Computed values

Task: estimate the r2SCAN result for Pd₅Al₃ (Pbam).
Answer: r2SCAN-calculated λ × mean-squared phonon energy 95 meV² and r2SCAN logarithmically averaged phonon energy ħω_log 13.8 meV

Task: estimate the r2SCAN result for Sc₆N₅ (C2/m).
Answer: r2SCAN-calculated λ × mean-squared phonon energy 467 meV² and r2SCAN logarithmically averaged phonon energy ħω_log 45.8 meV

Q: What does r2SCAN give for HoTaC₂ (R3̄m)?
A: The r2SCAN-calculated λ × mean-squared phonon energy is 547 meV² and the logarithmic average phonon frequency ω_log is 23.6 meV.

Task: estimate the r2SCAN result for Pd3B (Pnma).
Answer: r2SCAN-calculated λ × mean-squared phonon energy 200 meV² and logarithmic average phonon frequency ω_log 17.4 meV